First-principles data

LC-ωPBE-D3(BJ)/SMD//B3LYP-D4 predicts that the wet-etch step in which aqueous HF2⁻ breaks the Si-Ge bond of the SiGe cluster model SiH3-GeH3 (3 further explicit waters, etchant at 1 mol/L, associative path) (remark: this method missed its lab check) has a ΔG_RC relative to isolated reactants (T = 25 °C) of 29.6 kJ/mol, a relative Gibbs energy of TS1 (Si-F formation, 25 °C, separated reactants taken as zero) of 66.9 kJ/mol, a free-energy difference at 25 °C (first intermediate, an adduct, minus separated reactants) of 62.4 kJ/mol, a ΔG(separated reactants → Int2) at 25 °C, with the bond cleaved and a new substituent on the central atom of 90.1 kJ/mol, a TS3 Gibbs energy vs. free reactants (2 H transfers, 25 °C) of 93.9 kJ/mol and a G_rel of the product complex (25 °C, reference: infinitely separated reactants) of -50.6 kJ/mol.